First-principles data

According to PET-MAD-S 1.6 (machine-learned potential), Cd4HgTe5 (I-4) has an elastic constant C44 of 14.69 GPa.